Computed values

[RPA@r2SCAN] WAlO4 in #65: energy relative to the ordered P21/c structure = -83.58 meV per atom